Within HSE06 on r2SCAN geometries, an H atom (neighbours Zn at 1.61 Å (which has 3 O), Zn at 1.92 Å (4 O); nearest O at 2.48 and 2.51 Å) at interstitial H (charge -1; as H on metal; nearest metals Zn at 1.6 Å, Zn at 1.9 Å, In at 2.5 Å, Zn at 2.7 Å and In at 2.8 Å) in amorphous InGaZnO4 (cooled at 3 K/ps) (remark: such values missed their lab check, which had only other elements; a learned potential made the glass; usually not the lowest form at this charge; includes a lasting rearrangement of the glass) is found to have a quadrupolar coupling C_Q(²H) of 0.056 MHz and a quadrupole asymmetry parameter η of 0.17.